{"compound": "Ge_2Si≡Ge• centre near the interface of SiO2 on relaxed Si0.25Ge0.75(001)", "system": "0.5 Å into the Si0.25Ge0.75 from interface 2, total charge 0, reaction: Ge• + HCl → Ge-Cl + H", "method": "HISS + transition-state theory with a kT/h prefactor", "remark": "one path at one site in one model; a route with other bond changes is lower; not checked against measurements", "log10 of the ZPE-corrected forward rate constant in s⁻¹ at 125 °C": -1.6, "log10 of the ZPE-corrected forward rate constant in s⁻¹ at 400 °C": 4.6, "zero-point-corrected log10 of the reverse reaction rate in s⁻¹ at 125 °C": 10.8, "zero-point-corrected log10 of the reverse reaction rate in s⁻¹ at 400 °C": 11.9}
{"compound": "a Si dangling bond (backed by two C and one O) near the interface of SiO2 on 3C-SiC(001)", "system": "0.8 Å into the 3C-SiC from interface 1, total charge 0, reaction: Si• + HF → Si-F + H", "method": "HISS + transition-state theory with a kT/h prefactor", "remark": "one path at one site in one model; the released atom ends up bonded, not free; not checked against measurements", "log10 of the ZPE-corrected forward rate constant in s⁻¹ at 125 °C": -6.3, "log10 of the ZPE-corrected forward rate constant in s⁻¹ at 400 °C": 1.8}
{"compound": "O vacancy close to the interface between Al2O3 and the cation-terminated (001) surface of In0.5Ga0.5As", "system": "1.0 Å into the amorphous Al2O3 from interface 1, the upper cation-terminated (001) face of In0.5Ga0.5As against Al2O3, total charge +2, reaction: H in the O vacancy + H on a nearby anion → the vacancy + H2", "method": "r2SCAN + transition-state theory with a kT/h prefactor", "remark": "one path at one site in one model; not checked against measurements", "log10 of the ZPE-corrected forward rate constant in s⁻¹ at 125 °C": 6.7, "log10 of the ZPE-corrected forward rate constant in s⁻¹ at 400 °C": 9.5, "zero-point-corrected log10 of the reverse reaction rate in s⁻¹ at 125 °C": 9.2, "zero-point-corrected log10 of the reverse reaction rate in s⁻¹ at 400 °C": 10.9}
{"compound": "SiO2 on strained Si0.5Ge0.5(001), lattice-matched in-plane to Si", "system": "Si dangling bond (backed by two Si and one Ge, a centre of the Pb family) near the interface, 0.9 Å into the Si0.5Ge0.5 from interface 1, total charge 0, reaction: Si• + HF → Si-F + H", "method": "LC-ωPBE + transition-state theory with a kT/h prefactor", "remark": "one path at one site in one model; the released atom ends up bonded, not free; an end point may not be fully relaxed; more than one step, with one saddle converged; not checked against measurements", "log10 of the ZPE-corrected forward rate constant in s⁻¹ at 125 °C": -2.0, "log10 of the ZPE-corrected forward rate constant in s⁻¹ at 400 °C": 4.3}
{"compound": "near-interface O vacancy in HfO2/Si(001)", "system": "2.7 Å into the amorphous HfO2 from interface 1, the upper (001) face of Si against HfO2, total charge +1, reaction: H in the O vacancy → the vacancy + H on a nearby anion", "method": "r2SCAN + transition-state theory with a kT/h prefactor", "remark": "one path at one site in one model; not checked against measurements", "log10 of the ZPE-corrected forward rate constant in s⁻¹ at 125 °C": -21.1, "log10 of the ZPE-corrected forward rate constant in s⁻¹ at 400 °C": -6.9, "zero-point-corrected log10 of the reverse reaction rate in s⁻¹ at 125 °C": 4.7, "zero-point-corrected log10 of the reverse reaction rate in s⁻¹ at 400 °C": 8.3}
{"compound": "near-interface Si dangling bond with two O and one Si back-bonds at SiO2 on Si(110)", "system": "1.4 Å into the amorphous SiO2 from interface 1, total charge 0, reaction: Si-F + H2O → Si-OH + HF", "method": "RPBE + transition-state theory with a kT/h prefactor", "remark": "one path at one site in one model; a route with other bond changes is lower; not checked against measurements", "log10 of the ZPE-corrected forward rate constant in s⁻¹ at 125 °C": -8.0, "log10 of the ZPE-corrected forward rate constant in s⁻¹ at 400 °C": 0.8}
{"compound": "regular Al-O bond near the a-Al2O3/a-Si3N4 interface", "system": "1.1 Å into the amorphous Al2O3 from interface 1, total charge 0, reaction: Al-O + H2 → Al-H + H-O", "method": "HISS + transition-state theory with a kT/h prefactor", "remark": "one path at one site in one model; not checked against measurements", "log10 of the ZPE-corrected forward rate constant in s⁻¹ at 125 °C": -7.1, "log10 of the ZPE-corrected forward rate constant in s⁻¹ at 400 °C": 1.3, "zero-point-corrected log10 of the reverse reaction rate in s⁻¹ at 125 °C": 6.2, "zero-point-corrected log10 of the reverse reaction rate in s⁻¹ at 400 °C": 9.2}
{"compound": "near-interface O vacancy in GeO2/Ge(001)", "system": "0.6 Å into the amorphous GeO2 from interface 1, total charge 0, reaction: among the atoms of Ge-Ge + HCl, a step that breaks Ge-Ge and O-H and forms Ge-Cl, Ge-O, Ge-H and Ge-O", "method": "r2SCAN + transition-state theory with a kT/h prefactor", "remark": "one path at one site in one model; a more direct path may be much lower; may include a change elsewhere in the stack; not checked against measurements", "log10 of the ZPE-corrected forward rate constant in s⁻¹ at 125 °C": 9.6, "log10 of the ZPE-corrected forward rate constant in s⁻¹ at 400 °C": 11.2, "zero-point-corrected log10 of the reverse reaction rate in s⁻¹ at 125 °C": -12.7, "zero-point-corrected log10 of the reverse reaction rate in s⁻¹ at 400 °C": -2.0}
{"compound": "a-Al2O3/a-InGa3Zn2O8 interface with a nearby oxygen vacancy", "system": "2.3 Å into the amorphous InGa3Zn2O8 from interface 2, total charge 0, reaction: the O vacancy + H2 → 2 H on its cations", "method": "r2SCAN + transition-state theory with a kT/h prefactor", "remark": "one path at one site in one model; only one step of a longer route, starting from an intermediate; not checked against measurements", "log10 of the ZPE-corrected forward rate constant in s⁻¹ at 125 °C": 8.1, "log10 of the ZPE-corrected forward rate constant in s⁻¹ at 400 °C": 10.3, "zero-point-corrected log10 of the reverse reaction rate in s⁻¹ at 125 °C": -4.1, "zero-point-corrected log10 of the reverse reaction rate in s⁻¹ at 400 °C": 3.1}
{"compound": "an In dangling bond (backed by two P and one O) near the interface of Al2O3 on In-terminated InP(001)", "system": "0.5 Å into the InP from interface 1, the upper cation-terminated (001) face of InP against Al2O3, total charge 0, reaction: In-H → bare In + H on a nearby anion", "method": "HSE06 + transition-state theory with a kT/h prefactor", "remark": "one path at one site in one model; not checked against measurements", "log10 of the ZPE-corrected forward rate constant in s⁻¹ at 125 °C": 1.1, "log10 of the ZPE-corrected forward rate constant in s⁻¹ at 400 °C": 6.2, "zero-point-corrected log10 of the reverse reaction rate in s⁻¹ at 125 °C": 8.5, "zero-point-corrected log10 of the reverse reaction rate in s⁻¹ at 400 °C": 10.5}
{"compound": "Si dangling bond back-bonded to three Si atoms near the HfSiO4/Si(001) interface", "system": "0.5 Å into the Si from interface 2, the lower (001) face of Si against HfSiO4, total charge 0, reaction: Si-H + HF → Si-F + H2", "method": "HISS + transition-state theory with a kT/h prefactor", "remark": "one path at one site in one model; not checked against measurements", "log10 of the ZPE-corrected forward rate constant in s⁻¹ at 125 °C": -6.3, "log10 of the ZPE-corrected forward rate constant in s⁻¹ at 400 °C": 1.8, "zero-point-corrected log10 of the reverse reaction rate in s⁻¹ at 125 °C": -13.7, "zero-point-corrected log10 of the reverse reaction rate in s⁻¹ at 400 °C": -2.6}
{"compound": "regular Si-O bond near the a-Al2O3/a-SiO2 interface", "system": "0.4 Å into the amorphous Al2O3 from interface 1, total charge 0, reaction: among the atoms of Si-O + a free H atom, a step that breaks Al-O, Al-O and Al-O and forms Al-O and O-H", "method": "RPBE + transition-state theory with a kT/h prefactor", "remark": "one path at one site in one model; a more direct path may be much lower; not checked against measurements", "log10 of the ZPE-corrected forward rate constant in s⁻¹ at 125 °C": -4.2, "log10 of the ZPE-corrected forward rate constant in s⁻¹ at 400 °C": 3.0, "zero-point-corrected log10 of the reverse reaction rate in s⁻¹ at 125 °C": 9.5, "zero-point-corrected log10 of the reverse reaction rate in s⁻¹ at 400 °C": 11.1}
{"compound": "O vacancy near the interface between amorphous HfO2 and monolayer WS2, HfO2 on top", "system": "1.6 Å into the amorphous HfO2 from interface 2, total charge +1, reaction: H in the O vacancy → the vacancy + H on a nearby anion", "method": "HSE06+D3(BJ) + transition-state theory with a kT/h prefactor", "remark": "one path at one site in one model; may include a change elsewhere in the stack; not checked against measurements", "log10 of the ZPE-corrected forward rate constant in s⁻¹ at 125 °C": -21.1, "log10 of the ZPE-corrected forward rate constant in s⁻¹ at 400 °C": -7.0}
{"compound": "O vacancy defect near the interface of an amorphous SiO2 film with a β-Ga2O3(-201) substrate", "system": "6.1 Å into the β-Ga2O3 from interface 1, total charge +2, reaction: H in the O vacancy + H on a nearby anion → the vacancy + H2", "method": "HISS + transition-state theory with a kT/h prefactor", "remark": "one path at one site in one model; not checked against measurements", "log10 of the ZPE-corrected forward rate constant in s⁻¹ at 125 °C": -1.1, "log10 of the ZPE-corrected forward rate constant in s⁻¹ at 400 °C": 4.8, "zero-point-corrected log10 of the reverse reaction rate in s⁻¹ at 125 °C": 6.8, "zero-point-corrected log10 of the reverse reaction rate in s⁻¹ at 400 °C": 9.5}
{"compound": "O vacancy near the a-Al2O3/ZnO(11-20) interface", "system": "5.3 Å into the amorphous Al2O3 from interface 1, total charge +2, reaction: H in the O vacancy + H on a nearby anion → the vacancy + H2", "method": "HSE06 + transition-state theory with a kT/h prefactor", "remark": "one path at one site in one model; the reactants have a lower arrangement; not checked against measurements", "log10 of the ZPE-corrected forward rate constant in s⁻¹ at 125 °C": 10.8, "log10 of the ZPE-corrected forward rate constant in s⁻¹ at 400 °C": 11.9}
{"compound": "Si dangling-bond defect (nearest neighbors: two O, one Si) near the Si0.75Ge0.25(110)/SiO2 interface with the Si0.75Ge0.25 epitaxially strained to Si", "system": "1.4 Å into the amorphous SiO2 from interface 1, total charge 0, reaction: Si-H + HCl → Si-Cl + H2", "method": "HISS + transition-state theory with a kT/h prefactor", "remark": "one path at one site in one model; not checked against measurements", "log10 of the ZPE-corrected forward rate constant in s⁻¹ at 125 °C": -4.9, "log10 of the ZPE-corrected forward rate constant in s⁻¹ at 400 °C": 2.6}
{"compound": "an O vacancy near the interface of monoclinic HfO2(001) on amorphous SiO2", "system": "2.2 Å into the amorphous SiO2 from interface 1, total charge 0, reaction: among the atoms of Si-Si + NH3, a step that breaks Si-Si and N-H and forms Hf-O, Hf-N, Hf-O, Si-O and Si-H", "method": "HSE06 + transition-state theory with a kT/h prefactor", "remark": "one path at one site in one model; a more direct path may be much lower; not checked against measurements", "log10 of the ZPE-corrected forward rate constant in s⁻¹ at 125 °C": 3.8, "log10 of the ZPE-corrected forward rate constant in s⁻¹ at 400 °C": 7.8, "zero-point-corrected log10 of the reverse reaction rate in s⁻¹ at 125 °C": -25.9, "zero-point-corrected log10 of the reverse reaction rate in s⁻¹ at 400 °C": -9.8}
{"compound": "Ge2O≡Si• center near the interface of HfO2/SiO2 with Si0.75Ge0.25(001) coherently strained to Si", "system": "0.4 Å into the Si0.75Ge0.25 from interface 4, the lower (001) face of Si0.75Ge0.25 against SiO2, total charge 0, reaction: Si-H + H2S → Si-SH + H2", "method": "RPBE + transition-state theory with a kT/h prefactor", "remark": "one path at one site in one model; not checked against measurements", "log10 of the ZPE-corrected forward rate constant in s⁻¹ at 125 °C": -3.9, "log10 of the ZPE-corrected forward rate constant in s⁻¹ at 400 °C": 3.2}
{"compound": "a-La2O3/a-HfO2 interface with a nearby oxygen vacancy", "system": "5.7 Å into the amorphous La2O3 from interface 1, total charge +1, reaction: H in the O vacancy → the vacancy + H on a nearby anion", "method": "HISS + transition-state theory with a kT/h prefactor", "remark": "one path at one site in one model; not checked against measurements", "log10 of the ZPE-corrected forward rate constant in s⁻¹ at 125 °C": -17.4, "log10 of the ZPE-corrected forward rate constant in s⁻¹ at 400 °C": -4.8, "zero-point-corrected log10 of the reverse reaction rate in s⁻¹ at 125 °C": 8.2, "zero-point-corrected log10 of the reverse reaction rate in s⁻¹ at 400 °C": 10.4}
{"compound": "Si dangling bond (backed by one Ge, one O and one Si) near the interface of HfO2/SiO2 on Si0.5Ge0.5(001) strained to Si", "system": "0.4 Å into the Si0.5Ge0.5 from interface 4, the lower (001) face of Si0.5Ge0.5 against SiO2, total charge 0, reaction: Si-H + H′2 → Si-H′ + HH′", "method": "r2SCAN + transition-state theory with a kT/h prefactor", "remark": "one path at one site in one model; the same calculation in HSE06 missed its lab check", "log10 of the ZPE-corrected forward rate constant in s⁻¹ at 125 °C": -16.1, "log10 of the ZPE-corrected forward rate constant in s⁻¹ at 400 °C": -4.0}
{"compound": "Si dangling bond back-bonded to three N atoms near the interface of Si3N4 on the polar faces of Al0.25Ga0.75N", "system": "1.0 Å into the amorphous Si3N4 from interface 2, the N face, (000-1), of Al0.25Ga0.75N against Si3N4, total charge 0, reaction: Si-H + HF → Si-F + H2", "method": "r2SCAN + transition-state theory with a kT/h prefactor", "remark": "one path at one site in one model; not checked against measurements", "log10 of the ZPE-corrected forward rate constant in s⁻¹ at 125 °C": -9.7, "log10 of the ZPE-corrected forward rate constant in s⁻¹ at 400 °C": -0.2, "zero-point-corrected log10 of the reverse reaction rate in s⁻¹ at 125 °C": -8.9, "zero-point-corrected log10 of the reverse reaction rate in s⁻¹ at 400 °C": 0.3}
{"compound": "•Ga≡N3 defect near the Al2O3/Al0.25Ga0.75N(0001) interface", "system": "0.9 Å into the Al0.25Ga0.75N from interface 1, the Ga face, (0001), of Al0.25Ga0.75N against Al2O3, total charge 0, reaction: among the atoms of Ga-F + H2O, a step that breaks Ga-F, O-Al, Al-F and O-H and forms O-H, Al-O and Al-F", "method": "HSE06 + transition-state theory with a kT/h prefactor", "remark": "one path at one site in one model; a more direct path may be much lower; the reactants have a lower arrangement; not checked against measurements", "log10 of the ZPE-corrected forward rate constant in s⁻¹ at 125 °C": 2.8, "log10 of the ZPE-corrected forward rate constant in s⁻¹ at 400 °C": 7.2}